HSE06+D3 predicts that VHgLiO4 [P-42_1m] has a mean lattice thermal conductivity with one isotope of each element at 300 K by the Boltzmann equation in HSE06 of 3.19 W/(m K) and a share of the lattice thermal conductivity in HSE06 at 300 K that is left in grains of 50 nm of 75.5 %.
HSE06+D3 predicts that orthorhombic V2O5 [Pmmn] has a mean lattice thermal conductivity with one isotope of each element at 300 K by the Boltzmann equation in HSE06 of 6.54 W/(m K).